Formula & System & Functional & Remark & Result \\
\hline
amorphous SiO2 with 4.1 Si-CH3 per nm² & etch step (*O)3Si(CH3) + HF(g) → (*O)3SiF + CH4(g) (HF replacing CH3), at a site where one Si atom starts bonded to O at 1.62, O at 1.64, O at 1.67, C at 1.85 Å, 1.45 nm² cell & RPBE//r2SCAN+rVV10 & not checked against measurements; one patch of a glass that a learned potential made; one site of one small amorphous model & E_ads before reaction (negative = bound) -0.19 eV \\
Si(111) slab whose topmost Si atoms each carry one H & reaction Si-H* + Si2Cl6 → Si-Si(SiCl3)Cl2* + HCl (ligand exchange on a hydrogen-ended surface; SiCl3 = trichlorosilyl), 1.15 nm² cell & HSE06-D3(BJ)//r2SCAN+rVV10 & not checked against measurements & adsorption energy E_ads of the reactant (negative = exothermic) -0.50 eV; energy of the separated products relative to the separated reactants 0.18 eV; pre-desorption reaction energy E_rxn (vs. separated reactants) -0.06 eV; gaseous product desorption energy 0.24 eV \\